Computed values

bixbyite In₂O₃ (Ia3̄), Mo on the In site (Mo_In), charge +1, spin 1, on the In site with 6 O at a mean 2.19 Å, about C2 symmetry, nucleus: In with 6 O at 2.17 to 2.26 Å, 3.82 Å from the atom with the most spin, mean of 2 alike; HSE06 hybrid DFT; quadrupolar coupling constant CQ of ¹¹⁵In: 156 MHz; EFG asymmetry parameter η: 0.39; Voronoi spin population of the atom: 0.002 electrons; l = 0 projected spin population in the atom's PAW sphere: 0.001 electrons; net p-electron spin within the atom's projector augmented-wave sphere: 0.001 electrons